First-principles data

PdCuSr2 in Cm, No. 8
functional: DFT-PBEsol
volume: 30.9 Å³ per atom

Cd2AlAg3Ba3Ge6 in F222, No. 22
functional: PET-OMAD-S (machine-learned potential)
volume: 22.6 Å³ per atom

Mg2La2Sb2O in I4/mmm
functional: DFT-HSE06
volume: 23.2 Å³ per atom

Au8TaZr in Cmmm, No. 65
functional: SCAN+rVV10
volume: 17.4 Å³ per atom